Relaxed structures from a DFT study of these cases:
- a Si dangling bond (backed by two Si and one Ge) with added F near the interface of nitrided SiO2 on Si0.75Ge0.25(110) strained to Si
- a Si dangling bond (backed by two Si and one Ge) near the interface of nitrided SiO2 on Si0.75Ge0.25(110) strained to Si

They can include metastable forms and reference structures, such as a clean host or a free molecule. Learned potentials proposed many of the starting structures, and made any amorphous part.

A periodic cell (FGe24H4N8O68Si131, charge +1), relaxed in HSE06:
236
Lattice="10.8886 0 0 0 11.5491 0 -0.7137 -0.4219 31.6983" pbc="T T T"
Si 1.374 7.779 0.501
Si 2.542 5.648 0.647
Si 7.776 1.773 0.85
Si 7.986 5.516 0.912
Si 6.724 7.497 0.884
Si 2.837 9.543 0.874
Si 6.571 11.34 0.918
Si 7.988 9.457 1.018
Si 1.274 11.354 0.977
Si 2.37 1.893 1.058
Si 6.54 3.701 1.132
Si 1.095 3.861 1.086
Ge 10.819 7.611 2.596
Si 9.338 1.779 2.689
Si 3.811 5.727 2.679
Si 9.346 5.698 2.813
Ge 5.338 7.539 2.836
Si 3.817 1.748 2.913
Si 10.615 3.753 2.934
Si 3.989 9.501 2.882
Si 9.379 9.52 2.884
Si 5.252 11.431 2.867
Si 10.746 11.423 2.869
Ge 5.125 3.749 2.984
Si 2.515 5.677 4.627
Si 7.982 1.804 4.653
Si 1.157 7.571 4.704
Si 6.665 3.748 4.803
Si 1.17 3.757 4.779
Si 8.016 5.684 4.766
Si 6.643 7.56 4.822
Ge 2.546 9.496 4.782
Ge 8.004 9.511 4.827
Si 1.125 11.412 4.83
Si 6.615 11.462 4.775
Ge 2.498 1.787 4.864
Si 3.949 5.656 6.496
Ge 9.315 1.782 6.661
Si 5.322 3.754 6.716
Si 9.358 5.698 6.694
Si 5.269 7.591 6.711
Si 10.714 7.601 6.681
Si 3.926 9.511 6.744
Si 5.311 11.409 6.747
Si 10.697 11.398 6.742
Ge 3.938 1.812 6.814
Ge 10.729 3.76 6.753
Si 9.356 9.504 6.786
Ge 2.572 5.66 8.418
Si 6.649 3.703 8.64
Ge 7.99 5.674 8.649
Si 1.182 7.604 8.627
Si 6.631 7.634 8.641
Si 7.986 1.786 8.659
Si 1.2 3.72 8.715
Si 2.563 9.489 8.665
Si 8.011 9.523 8.708
Ge 1.168 11.428 8.702
Si 6.63 11.421 8.699
Si 2.543 1.822 8.751
Si 4.146 5.702 10.18
Si 9.33 1.802 10.608
Si -0.162 3.707 10.639
Ge 5.295 3.689 10.605
Si -0.145 7.614 10.617
Si 5.322 7.654 10.583
Si 3.838 9.463 10.633
Si -0.206 -0.119 10.663
Ge 5.222 -0.132 10.672
Si 3.827 1.811 10.697
Ge 9.37 5.668 10.656
Si 9.345 9.505 10.654
F 2.882 5.764 11.304
Si 7.946 1.793 12.529
Si 1.165 -0.133 12.577
Si 6.603 3.697 12.591
Ge 7.944 5.666 12.641
Si 6.556 7.597 12.58
Si 2.534 9.506 12.604
Ge 7.965 9.515 12.637
Si 6.577 -0.093 12.652
Si 2.532 1.775 12.673
Si 1.034 3.594 12.663
Si 0.999 7.724 12.685
Ge 2.107 5.667 13.112
Ge 9.215 1.756 14.543
Si 5.231 3.637 14.488
Si 10.554 3.7 14.541
Si 5.26 7.675 14.529
Si 3.884 9.568 14.535
Ge -0.182 -0.154 14.558
Si 3.849 1.75 14.639
Ge 3.983 5.654 14.609
Si 9.303 5.669 14.601
Si -0.315 7.641 14.624
Si 5.29 -0.118 14.65
Si 9.246 9.534 14.666
Si 1.076 3.711 16.375
Si 6.511 3.686 16.422
Si 2.451 5.594 16.431
Ge 1.248 7.636 16.436
Si 6.645 7.671 16.432
Si 2.406 1.811 16.528
Ge 7.877 5.642 16.53
Si 2.572 9.603 16.471
Si 1.087 -0.132 16.575
Ge 7.881 1.765 16.573
Si 6.529 -0.206 16.707
Si 8.031 9.537 16.675
Si 3.893 5.643 18.218
Si 5.191 7.568 18.22
Si 5.179 3.715 18.321
Si -0.182 3.776 18.323
Si 9.42 5.709 18.334
Si -0.034 7.518 18.404
Si 3.714 1.789 18.47
Si 9.321 1.87 18.464
Si 3.775 9.383 18.48
Si -0.266 -0.064 18.551
Si 5.026 -0.105 18.58
Si 9.457 9.396 18.626
O 0.932 3.978 19.529
O 6.305 4.012 19.517
O 2.71 8.895 19.646
H 8.47 1.926 19.682
O 3.175 5.856 19.673
O 5.951 7.439 19.666
O 0.707 0.24 19.834
O 9.042 5.938 19.94
N 0.628 7.099 19.998
O 8.603 9.059 19.991
O 5.595 0.41 20.085
N 3.135 1.427 20.121
Si 1.836 8.071 20.764
Si 1.641 1.058 20.863
Si 10.26 6.348 20.974
Si 4.595 1.3 21.059
Si 5.984 4.045 21.118
Si 1.033 3.924 21.156
O 4.933 2.856 21.32
Si 3.429 5.691 21.268
Si 5.901 7.142 21.252
O 0.875 2.351 21.498
N 5.176 5.556 21.533
Si 8.522 8.479 21.514
O 1.102 9.249 21.605
O 2.496 4.43 21.673
O 7.402 7.339 21.735
N -0.239 4.891 21.819
O 7.318 3.566 21.91
N 2.808 7.171 21.921
O 9.813 7.587 21.926
O 1.995 0.123 22.112
O 5.115 8.313 22.052
O 8.28 9.781 22.406
O 4.664 0.671 22.532
O 8.233 0.922 22.544
Si 1.705 10.229 22.733
Si 7.796 2.44 23.005
Si 3.805 8.144 22.988
O 3.079 9.557 23.256
Si 10.002 4.511 23.388
Si 8.041 11.048 23.355
O 9.165 3.114 23.571
Si 5.509 0.777 23.911
O 6.471 2.125 23.944
O 8.986 5.665 23.871
O 0.661 10.421 23.908
O 6.534 11.068 23.955
O 0.479 4.471 24.268
O 4.255 7.595 24.441
O 9.06 10.881 24.584
O 6.763 6.86 24.735
O 4.416 0.689 25.106
Si -0.337 10.623 25.128
Si 8.163 6.166 25.179
Si 5.342 7.001 25.49
Si 0.934 5.183 25.638
O 0.796 6.816 25.603
O 4.816 5.547 25.891
O 9.055 7.297 25.899
O 0.068 0.398 25.967
O 2.402 4.636 26.042
H 7.875 5.039 26.073
O -0.205 9.301 26.055
Si -0.356 7.719 26.359
Si 4.154 -0.057 26.519
O 4.999 10.14 26.522
O -0.225 4.747 26.681
Si 3.839 4.701 26.821
O 5.554 7.755 26.918
O 2.634 11.065 26.927
O 4.671 3.323 27.042
Si -0.411 0.797 27.457
O 8.993 0.155 27.603
Si 5.642 9.19 27.645
O 4.736 0.844 27.713
O -0.423 2.376 27.706
O 7.166 9.676 27.87
O -0.243 7.458 27.951
Si -0.164 3.924 28.05
Si 4.868 2.324 28.301
O 3.584 5.345 28.289
Si 1.921 10.736 28.358
O 0.638 0.144 28.51
O 1.519 9.193 28.611
Si 8.225 10.663 28.568
O 1.29 4.165 28.687
O 9.638 4.538 29.076
O 4.831 9.227 29.076
O 6.223 2.3 29.185
Si 0.722 7.885 29.165
O 9.365 9.736 29.236
O 3.663 2.728 29.279
Si 2.337 5.221 29.321
O 1.777 6.715 29.467
O 2.984 11.054 29.555
O 7.462 0.001 29.681
O 8.62 2.398 29.994
Si 7.28 1.534 30.171
Si 4.025 10.013 30.256
Si 9.158 3.844 30.448
H 2.728 0.99 30.715
N -0.073 8.039 30.702
Si 3.454 3.112 30.83
Si 9.706 9.352 30.759
N 2.669 4.655 30.907
O 8.115 4.813 31.21
O 5.002 10.885 31.198
O 3.155 9.071 31.258
N 2.645 1.743 31.39
O -0.49 3.511 31.401
H 5.118 7.119 31.392
O 4.895 3.355 31.494
O 8.325 8.943 31.46
O -0.534 10.667 31.462

A periodic cell (FGe24H4N8O68Si131, net moment 1 μB), relaxed in HSE06:
236
Lattice="10.8886 0 0 0 11.5491 0 -0.7137 -0.4219 31.6983" pbc="T T T"
Si 1.337 7.774 0.507
Si 2.515 5.646 0.65
Si 7.742 1.768 0.865
Si 7.947 5.512 0.921
Si 6.688 7.496 0.912
Si 2.798 9.538 0.883
Si 6.533 11.335 0.928
Si 7.957 9.454 1.023
Si 1.231 11.35 0.996
Si 2.32 1.894 1.065
Si 6.501 3.696 1.146
Si 1.054 3.868 1.092
Ge 10.778 7.609 2.604
Si 9.295 1.777 2.708
Si 3.778 5.728 2.665
Si 9.301 5.694 2.827
Si 3.764 1.753 2.92
Si 10.575 3.752 2.94
Ge 5.3 7.537 2.867
Si 3.94 9.493 2.893
Si 9.335 9.517 2.895
Si 5.188 11.431 2.858
Si 10.703 11.421 2.89
Ge 5.086 3.749 3.002
Si 2.485 5.674 4.61
Si 7.91 1.789 4.655
Si 1.115 7.564 4.712
Si 1.126 3.761 4.791
Si 6.611 3.75 4.838
Si 7.97 5.68 4.787
Ge 2.5 9.492 4.8
Ge 7.929 9.521 4.82
Si 6.539 11.46 4.763
Ge 2.451 1.787 4.878
Si 6.591 7.552 4.867
Si 1.078 11.409 4.854
Si 3.896 5.656 6.493
Ge 9.225 1.745 6.66
Ge 10.638 3.711 6.734
Si 9.319 5.694 6.71
Si 10.623 7.636 6.657
Ge 3.905 1.814 6.823
Si 5.272 3.766 6.763
Si 5.221 7.578 6.772
Si 3.892 9.505 6.761
Si 9.265 9.522 6.78
Si 5.272 11.407 6.76
Si 10.651 11.39 6.772
Ge 1.946 5.642 7.847
Si 1.057 7.688 8.605
Si 7.935 1.796 8.684
Si 1.089 3.635 8.707
Si 6.598 3.726 8.698
Ge 7.963 5.675 8.675
Si 6.568 7.605 8.727
Si 2.559 9.473 8.698
Si 7.958 9.504 8.733
Ge 1.171 11.423 8.718
Si 6.607 11.419 8.707
Si 2.54 1.825 8.776
F 3.508 5.822 9.429
Si 9.316 1.795 10.617
Si -0.159 7.642 10.625
Si -0.201 -0.113 10.673
Ge 5.234 -0.129 10.685
Si 3.851 1.816 10.723
Si -0.179 3.687 10.659
Ge 5.333 3.681 10.724
Ge 9.382 5.673 10.66
Si 3.862 9.464 10.669
Si 9.336 9.521 10.659
Si 5.374 7.68 10.757
Si 4.168 5.718 10.924
Si 1.191 -0.12 12.583
Si 8.002 1.771 12.57
Si 1.172 3.688 12.582
Ge 2.499 5.681 12.592
Si 1.144 7.649 12.594
Si 2.553 9.523 12.612
Si 6.604 -0.087 12.675
Si 2.55 1.785 12.674
Si 6.683 3.67 12.658
Ge 7.987 5.671 12.663
Si 6.663 7.651 12.679
Ge 8.042 9.561 12.682
Ge 9.336 1.793 14.533
Si -0.198 3.749 14.478
Si 5.269 3.667 14.514
Ge 3.974 5.663 14.537
Si 3.929 9.566 14.537
Ge -0.108 -0.142 14.582
Si 3.895 1.768 14.634
Si 9.385 5.674 14.591
Si -0.182 7.605 14.55
Si 5.297 7.662 14.568
Si 5.32 -0.111 14.662
Si 9.374 9.515 14.661
Si 1.144 3.731 16.365
Si 6.569 3.697 16.429
Si 2.53 5.602 16.406
Ge 1.312 7.629 16.421
Si 2.466 1.827 16.53
Ge 7.962 1.79 16.547
Ge 7.943 5.65 16.515
Si 6.703 7.676 16.45
Si 2.625 9.603 16.475
Si 1.16 -0.122 16.589
Si 6.614 -0.194 16.687
Si 8.11 9.529 16.652
Si 3.954 5.648 18.206
Si 5.252 7.572 18.235
Si 5.244 3.724 18.328
Si -0.126 3.785 18.306
Si 9.473 5.715 18.324
Si 0.021 7.522 18.386
Si -0.212 -0.059 18.548
Si 3.78 1.795 18.463
Si 9.38 1.88 18.454
Si 3.836 9.39 18.474
Si 5.103 -0.097 18.57
Si 9.511 9.398 18.614
O 0.982 3.985 19.524
O 6.359 4.018 19.539
H 8.529 1.94 19.674
O 3.227 5.86 19.665
O 5.98 7.463 19.7
O 2.771 8.915 19.654
O 0.749 0.241 19.845
O 9.092 5.949 19.933
N 0.68 7.109 19.991
O 8.651 9.055 19.981
O 5.654 0.416 20.09
N 3.188 1.423 20.116
Si 1.885 8.085 20.755
Si 1.692 1.062 20.859
Si 10.311 6.356 20.962
Si 4.643 1.3 21.054
Si 1.077 3.93 21.148
Si 6.019 4.05 21.131
O 4.973 2.856 21.334
Si 3.471 5.7 21.259
Si 5.943 7.145 21.277
O 0.93 2.357 21.497
N 5.213 5.56 21.548
Si 8.566 8.476 21.501
O 1.146 9.257 21.605
O 2.534 4.444 21.673
O 7.45 7.336 21.746
N -0.201 4.894 21.813
O 7.348 3.574 21.937
N 2.852 7.182 21.915
O 9.86 7.59 21.922
O 2.041 0.131 22.117
O 5.168 8.308 22.102
O 8.31 9.78 22.392
O 4.704 0.669 22.531
O 8.255 0.92 22.544
Si 1.745 10.237 22.733
Si 7.825 2.436 23.014
Si 3.834 8.142 23
O 3.112 9.559 23.268
Si 8.064 11.04 23.345
Si 10.026 4.511 23.374
O 9.201 3.106 23.571
Si 5.538 0.768 23.914
O 8.996 5.657 23.858
O 0.698 10.435 23.909
O 6.505 2.114 23.961
O 6.562 11.057 23.956
O 0.494 4.477 24.268
O 4.254 7.583 24.461
O 9.085 10.871 24.572
O 6.763 6.839 24.741
O 4.438 0.676 25.106
Si -0.313 10.625 25.12
Si 8.176 6.16 25.165
Si 5.345 6.987 25.503
Si 0.934 5.18 25.645
O 0.805 6.813 25.616
O 4.817 5.535 25.912
O 9.063 7.306 25.872
O 0.066 0.402 25.968
O -0.186 9.301 26.046
O 2.398 4.629 26.054
H 7.903 5.036 26.069
Si -0.354 7.722 26.354
Si 4.151 -0.065 26.518
O 4.978 10.121 26.529
O -0.238 4.744 26.676
Si 3.832 4.693 26.837
O 5.562 7.744 26.929
O 2.624 11.069 26.922
O 4.658 3.312 27.058
Si -0.425 0.796 27.455
O 8.98 0.148 27.598
O 4.731 0.834 27.715
O -0.448 2.375 27.705
Si 5.627 9.181 27.657
O -0.267 7.464 27.948
O 7.146 9.681 27.878
Si -0.192 3.925 28.049
Si 4.848 2.311 28.317
O 3.567 5.336 28.302
Si 1.908 10.735 28.352
O 0.626 0.145 28.507
O 1.498 9.193 28.606
Si 8.21 10.666 28.573
O 1.262 4.166 28.684
O 9.602 4.537 29.068
O 4.808 9.212 29.082
O 6.197 2.294 29.205
Si 0.697 7.887 29.167
O 9.347 9.738 29.239
O 3.633 2.708 29.285
Si 2.31 5.219 29.325
O 1.754 6.715 29.457
O 2.97 11.049 29.547
O 7.45 0.007 29.684
O 8.594 2.402 30.004
Si 7.258 1.533 30.193
Si 4 10.005 30.263
Si 9.125 3.854 30.451
H 2.679 0.98 30.72
N -0.103 8.034 30.699
Si 3.413 3.1 30.836
Si 9.674 9.346 30.766
N 2.635 4.647 30.904
O 8.075 4.817 31.21
O 4.982 10.878 31.194
O 3.117 9.075 31.263
N 2.592 1.737 31.391
O -0.515 3.536 31.394
H 5.071 7.12 31.426
O 4.851 3.337 31.508
O 8.284 8.938 31.453
O -0.572 10.659 31.474

A periodic cell (FGe24H4N8O68Si131, net moment 1 μB), relaxed in HSE06:
236
Lattice="10.8886 0 0 0 11.5491 0 -0.7137 -0.4219 31.6983" pbc="T T T"
Si 1.366 7.774 0.515
Si 2.534 5.642 0.676
Si 7.771 1.77 0.859
Si 7.979 5.505 0.917
Si 6.721 7.487 0.894
Si 2.836 9.539 0.86
Si 6.571 11.331 0.924
Si 7.987 9.447 1.028
Si 1.264 11.346 0.989
Si 2.362 1.885 1.067
Si 6.528 3.695 1.145
Si 1.086 3.853 1.092
Ge 10.81 7.598 2.608
Si 9.33 1.779 2.701
Si 3.8 5.724 2.728
Si 9.335 5.688 2.815
Ge 5.336 7.529 2.845
Si 3.994 9.495 2.848
Si 3.814 1.736 2.916
Si 10.613 3.75 2.941
Si 9.369 9.51 2.899
Si 5.254 11.425 2.867
Si 10.732 11.418 2.88
Ge 5.115 3.742 2.999
Si 7.971 1.808 4.663
Si 2.525 5.676 4.706
Si 1.154 7.562 4.71
Ge 2.541 9.488 4.723
Si 6.645 3.749 4.826
Si 1.19 3.751 4.77
Si 8.006 5.674 4.768
Si 6.625 7.544 4.842
Ge 7.988 9.501 4.844
Si 1.117 11.401 4.835
Si 6.609 11.462 4.781
Ge 2.498 1.771 4.868
Si 3.912 5.656 6.643
Ge 9.328 1.804 6.653
Ge -0.128 3.754 6.732
Si 9.377 5.672 6.671
Si 5.254 7.58 6.739
Si 10.702 7.593 6.679
Si 3.922 9.508 6.672
Ge 3.938 1.812 6.82
Si 5.309 3.764 6.751
Si 9.344 9.494 6.805
Si 5.305 11.406 6.75
Si 10.683 11.396 6.752
Si 2.529 9.485 8.537
Si 8.001 1.821 8.645
Ge 8.024 5.644 8.623
Ge 2.542 5.666 8.625
Si 1.148 7.605 8.636
Si 6.648 7.576 8.642
Ge 1.167 -0.113 8.707
Si 6.678 -0.099 8.661
Si 1.176 3.714 8.725
Si 6.624 3.718 8.678
Si 7.985 9.505 8.719
Si 2.541 1.828 8.757
Si 4.355 9.483 9.935
Ge 5.323 -0.043 10.636
Si 9.319 1.802 10.609
Si -0.171 3.69 10.645
Ge 5.233 3.747 10.632
Si 3.889 5.714 10.592
Ge 9.384 5.672 10.649
Si 5.356 7.515 10.568
Si -0.159 7.649 10.625
Si -0.216 -0.12 10.669
Si 3.839 1.815 10.697
Si 9.326 9.517 10.654
F 3.246 9.362 11.602
Si 7.947 1.801 12.539
Ge 2.494 5.698 12.539
Si 1.1 -0.06 12.625
Si 1.156 3.705 12.576
Si 6.593 3.696 12.583
Ge 7.936 5.672 12.633
Si 6.545 7.611 12.581
Ge 7.965 9.517 12.64
Si 6.587 -0.087 12.673
Si 2.533 1.794 12.663
Si 1.021 7.587 12.668
Si 2.28 9.524 12.955
Ge 9.255 1.834 14.527
Si 5.23 3.673 14.484
Si -0.234 3.755 14.47
Ge 3.921 5.659 14.507
Si 5.24 7.652 14.53
Ge -0.227 -0.127 14.599
Si 3.856 1.775 14.631
Si 9.294 5.645 14.598
Si -0.293 7.572 14.606
Si 9.283 9.497 14.645
Si 5.277 -0.103 14.657
Si 3.883 9.569 14.656
Si 1.095 3.734 16.363
Si 6.498 3.697 16.422
Si 2.486 5.601 16.388
Ge 1.252 7.619 16.435
Si 6.644 7.671 16.421
Si 2.413 1.825 16.522
Ge 7.874 5.638 16.53
Si 1.086 -0.113 16.588
Ge 7.902 1.804 16.553
Si 2.547 9.604 16.552
Si 6.568 -0.19 16.684
Si 8.049 9.524 16.652
Si 3.9 5.65 18.203
Si 5.202 7.569 18.22
Si 5.179 3.72 18.323
Si -0.174 3.785 18.305
Si 9.418 5.71 18.333
Si -0.031 7.516 18.401
Si 3.726 1.787 18.46
Si 9.325 1.887 18.458
Si 3.789 9.388 18.516
Si -0.271 -0.054 18.553
Si 5.06 -0.096 18.57
Si 9.46 9.396 18.616
O 0.936 3.98 19.522
O 6.309 4.003 19.523
H 8.474 1.954 19.676
O 3.177 5.872 19.664
O 5.966 7.443 19.668
O 2.746 8.91 19.708
O 0.703 0.236 19.844
O 9.047 5.932 19.947
N 0.634 7.103 20.002
O 8.61 9.056 19.989
O 5.618 0.424 20.083
N 3.145 1.416 20.117
Si 1.839 8.07 20.779
Si 1.65 1.052 20.858
Si 10.268 6.346 20.972
Si 4.605 1.298 21.052
Si 1.041 3.921 21.145
Si 5.985 4.043 21.118
Si 5.907 7.141 21.249
O 4.935 2.854 21.335
Si 3.433 5.692 21.256
O 0.889 2.349 21.496
N 5.179 5.555 21.53
Si 8.529 8.475 21.508
O 1.094 9.238 21.628
O 2.505 4.427 21.66
O 7.405 7.342 21.744
N -0.227 4.889 21.821
O 7.319 3.569 21.918
N 2.806 7.16 21.934
O 9.815 7.579 21.93
O 2.003 0.117 22.111
O 5.116 8.306 22.054
O 8.291 9.778 22.405
O 4.675 0.663 22.526
O 8.239 0.922 22.543
Si 1.712 10.227 22.738
Si 7.801 2.439 23.004
Si 3.807 8.136 22.989
O 3.085 9.551 23.262
Si 10.012 4.507 23.386
Si 8.048 11.045 23.351
O 9.172 3.111 23.57
Si 5.515 0.771 23.905
O 6.478 2.119 23.946
O 8.995 5.66 23.875
O 0.678 10.433 23.922
O 6.542 11.064 23.954
O 0.483 4.468 24.277
O 4.26 7.591 24.445
O 9.068 10.882 24.582
O 6.766 6.846 24.737
O 4.42 0.685 25.101
Si -0.332 10.626 25.132
Si 8.17 6.159 25.18
Si 5.347 6.997 25.493
Si 0.935 5.183 25.645
O 0.796 6.816 25.608
O 4.816 5.549 25.907
O 9.057 7.295 25.901
O 0.066 0.401 25.973
O 2.403 4.64 26.054
H 7.885 5.033 26.076
O -0.206 9.301 26.056
Si -0.356 7.72 26.364
Si 4.154 -0.057 26.515
O 5.004 10.143 26.522
O -0.223 4.749 26.691
Si 3.838 4.704 26.837
O 5.565 7.758 26.915
O 2.633 11.059 26.919
O 4.67 3.326 27.054
Si -0.409 0.799 27.464
O 8.996 0.158 27.612
Si 5.648 9.193 27.643
O 4.726 0.848 27.709
O -0.417 2.378 27.712
O 7.172 9.68 27.865
O -0.244 7.46 27.956
Si -0.162 3.927 28.061
Si 4.861 2.323 28.312
O 3.584 5.345 28.306
Si 1.925 10.734 28.355
O 0.644 0.145 28.511
O 1.515 9.193 28.609
Si 8.227 10.665 28.576
O 1.29 4.169 28.698
O 9.634 4.535 29.081
O 4.837 9.225 29.07
O 6.215 2.292 29.193
Si 0.72 7.886 29.174
O 9.363 9.735 29.242
O 3.654 2.728 29.287
Si 2.337 5.222 29.341
O 1.777 6.717 29.469
O 2.995 11.055 29.541
O 7.456 -0.001 29.684
O 8.615 2.393 29.987
Si 7.274 1.531 30.184
Si 4.025 10.007 30.252
Si 9.154 3.836 30.453
H 2.712 0.985 30.714
N -0.078 8.034 30.706
Si 3.442 3.107 30.841
Si 9.701 9.347 30.768
N 2.664 4.654 30.926
O 8.106 4.8 31.21
O 3.133 9.061 31.225
O 4.999 10.87 31.201
N 2.624 1.738 31.389
O -0.491 3.499 31.398
H 5.117 7.114 31.398
O 4.885 3.338 31.502
O 8.317 8.935 31.461
O -0.541 10.664 31.466

A periodic cell (FGe24H4N8O68Si131, charge -1), relaxed in HSE06:
236
Lattice="10.8886 0 0 0 11.5491 0 -0.7137 -0.4219 31.6983" pbc="T T T"
Si 1.349 7.777 0.521
Si 2.519 5.646 0.686
Si 7.752 1.772 0.872
Si 7.963 5.512 0.928
Si 6.698 7.493 0.911
Si 2.816 9.542 0.886
Si 6.548 11.335 0.936
Si 7.97 9.453 1.036
Si 1.247 11.351 0.997
Si 2.346 1.89 1.078
Si 1.069 3.859 1.102
Si 6.511 3.7 1.151
Ge 10.797 7.608 2.603
Si 9.317 1.782 2.711
Si 3.778 5.725 2.741
Si 9.318 5.697 2.826
Si 3.786 1.745 2.934
Si 10.594 3.758 2.948
Ge 5.311 7.536 2.866
Si 3.961 9.5 2.893
Si 9.352 9.514 2.905
Si 5.226 11.43 2.879
Si 10.719 11.42 2.886
Ge 5.097 3.745 3.005
Si 7.956 1.811 4.672
Si 2.495 5.675 4.718
Si 1.133 7.569 4.704
Si 1.141 3.76 4.801
Si 6.63 3.75 4.828
Si 7.985 5.678 4.78
Ge 2.521 9.497 4.798
Si 6.596 11.466 4.784
Ge 2.465 1.787 4.887
Si 6.609 7.549 4.857
Ge 7.973 9.504 4.855
Si 1.09 11.409 4.851
Si 3.897 5.651 6.646
Ge 9.278 1.792 6.686
Si 9.311 5.691 6.712
Si 5.232 7.582 6.75
Si 10.674 7.584 6.653
Si 5.284 11.425 6.745
Ge 3.914 1.826 6.832
Si 5.299 3.768 6.753
Ge 10.7 3.762 6.77
Si 3.916 9.52 6.751
Si 9.32 9.492 6.82
Si 10.657 11.402 6.764
Ge 2.53 5.642 8.617
Si 1.152 7.571 8.562
Ge 1.151 -0.116 8.704
Si 6.605 -0.112 8.691
Si 7.939 1.813 8.684
Si 1.153 3.709 8.74
Si 6.604 3.736 8.689
Ge 7.984 5.681 8.702
Si 6.564 7.598 8.695
Si 2.55 9.473 8.658
Si 7.928 9.507 8.722
Si 2.515 1.826 8.766
Si 9.309 1.832 10.612
Si -0.214 3.738 10.645
Ge 5.224 3.742 10.641
Si 3.874 5.703 10.597
Si 5.243 7.596 10.639
Si -0.034 7.839 10.621
F 1.058 9.313 10.612
Si 3.857 9.468 10.644
Ge 5.227 -0.131 10.673
Si 10.634 -0.096 10.666
Si 3.831 1.806 10.704
Ge 9.459 5.803 10.656
Si 9.24 9.545 10.661
Si 7.941 1.81 12.53
Ge 2.489 5.651 12.547
Si 1.17 -0.133 12.575
Si 1.14 3.681 12.565
Si 6.602 3.711 12.587
Ge 7.965 5.673 12.603
Si 6.547 7.588 12.593
Si 2.537 9.495 12.618
Si 6.574 -0.073 12.668
Si 2.516 1.777 12.659
Si 1.126 7.59 12.667
Ge 7.927 9.519 12.655
Ge -0.172 -0.148 14.545
Ge 9.284 1.805 14.499
Si -0.235 3.748 14.46
Si 5.243 3.668 14.487
Ge 3.939 5.651 14.5
Si 5.257 7.647 14.536
Si 3.913 9.57 14.53
Si 3.864 1.773 14.618
Si 9.325 5.662 14.571
Si -0.23 7.581 14.576
Si 9.314 9.491 14.62
Si 5.29 -0.102 14.656
Si 1.105 3.728 16.349
Si 6.535 3.688 16.408
Si 2.495 5.596 16.373
Ge 1.279 7.626 16.425
Si 6.668 7.663 16.418
Si 2.422 1.819 16.507
Ge 7.935 1.79 16.531
Ge 7.907 5.639 16.509
Si 2.59 9.603 16.459
Si 1.108 -0.129 16.559
Si 8.074 9.52 16.63
Si 6.59 -0.192 16.673
Si 3.918 5.644 18.18
Si 5.215 7.569 18.204
Si 5.203 3.717 18.302
Si -0.157 3.783 18.292
Si 9.441 5.711 18.316
Si 3.742 1.784 18.441
Si 9.352 1.877 18.438
Si -0.008 7.518 18.382
Si -0.242 -0.063 18.529
Si 3.799 9.388 18.457
Si 5.075 -0.101 18.551
Si 9.477 9.394 18.594
O 0.95 3.984 19.517
O 6.321 4.003 19.518
O 3.197 5.859 19.649
H 8.504 1.935 19.66
O 5.952 7.457 19.672
O 2.75 8.915 19.659
O 0.716 0.235 19.837
O 9.067 5.937 19.933
N 0.652 7.105 19.992
O 8.624 9.059 19.975
O 5.624 0.413 20.078
N 3.157 1.42 20.107
Si 1.859 8.08 20.746
Si 1.662 1.057 20.844
Si 4.614 1.296 21.038
Si 10.285 6.352 20.957
Si 1.053 3.925 21.136
Si 5.991 4.043 21.108
Si 3.446 5.696 21.239
Si 5.917 7.141 21.246
O 4.949 2.849 21.335
O 0.904 2.353 21.492
N 5.189 5.555 21.528
Si 8.54 8.473 21.487
O 1.119 9.246 21.608
O 2.512 4.44 21.661
O 7.42 7.336 21.728
N -0.217 4.894 21.816
O 7.325 3.573 21.916
N 2.829 7.174 21.908
O 9.829 7.584 21.92
O 2.009 0.127 22.108
O 5.145 8.305 22.078
O 8.291 9.773 22.392
O 4.681 0.663 22.519
O 8.24 0.92 22.534
Si 1.725 10.232 22.723
Si 7.804 2.439 22.995
Si 3.816 8.138 22.98
O 3.097 9.556 23.254
Si 8.05 11.041 23.334
Si 10.012 4.51 23.372
O 9.176 3.11 23.563
Si 5.519 0.769 23.896
O 6.485 2.116 23.943
O 8.989 5.659 23.867
O 0.69 10.426 23.913
O 6.548 11.061 23.948
O 0.474 4.469 24.279
O 4.247 7.589 24.447
O 9.074 10.879 24.564
O 6.755 6.843 24.74
O 4.426 0.68 25.097
Si -0.327 10.623 25.116
Si 8.164 6.157 25.169
Si 5.334 6.998 25.493
Si 0.923 5.18 25.649
O 0.789 6.813 25.616
O 4.803 5.551 25.914
O 9.049 7.295 25.892
O 0.06 0.398 25.966
O -0.209 9.299 26.046
O 2.391 4.636 26.059
H 7.883 5.031 26.067
Si -0.366 7.721 26.361
Si 4.149 -0.056 26.513
O 4.999 10.144 26.53
O -0.234 4.745 26.695
Si 3.825 4.705 26.844
O 5.553 7.759 26.918
O 2.629 11.057 26.918
O 4.659 3.329 27.062
Si -0.419 0.793 27.456
O 8.986 0.15 27.605
O 4.712 0.852 27.709
O -0.431 2.372 27.709
Si 5.635 9.191 27.653
O 7.159 9.676 27.878
O -0.265 7.468 27.954
Si -0.177 3.92 28.065
Si 4.847 2.324 28.32
O 3.567 5.345 28.311
Si 1.917 10.73 28.353
O 0.636 0.141 28.503
O 1.506 9.189 28.605
Si 8.216 10.666 28.58
O 1.275 4.161 28.702
O 9.618 4.53 29.084
O 4.818 9.221 29.078
O 6.2 2.291 29.198
Si 0.701 7.888 29.175
O 9.353 9.739 29.246
O 3.639 2.727 29.292
Si 2.318 5.219 29.347
O 1.753 6.713 29.462
O 2.981 11.05 29.544
O 7.447 0.006 29.682
O 8.596 2.397 29.997
Si 7.258 1.532 30.197
Si 4.01 10.007 30.265
Si 9.137 3.84 30.463
H 2.698 0.988 30.725
N -0.093 8.038 30.706
Si 3.428 3.11 30.849
Si 9.686 9.351 30.774
N 2.648 4.656 30.93
O 8.09 4.808 31.215
O 4.99 10.877 31.2
O 3.124 9.072 31.252
N 2.611 1.742 31.397
O -0.504 3.506 31.402
H 5.099 7.12 31.411
O 4.875 3.343 31.5
O 8.297 8.946 31.462
O -0.552 10.668 31.465
